Calculated properties

| compound | space group | theory | formation enthalpy [eV per atom] | experimental value |
|---|---|---|---|---|
| B2 LuIr | - | DFT-r2SCAN | -1.01 | formation enthalpy -171 kJ/mol (298 K, high temperature calorimetry) |
| Ba$_{3}$Ir$_{2}$O$_{9}$ | P6$_{3}$/mmc, #194 | DFT-r2SCAN | -1.91 | - |